Br3 K1 Tl2(010) (Immm), film 16.4 angstroms in thickness / r²SCAN+SOC (remark: doubtful: it includes the strain energy of another functional's geometry) / surface energy: 0.11 J/m^2
Rb2TiF5 (Immm) / r²SCAN+D3(BJ)-ATM / magnetization M: 0.12 μB/atom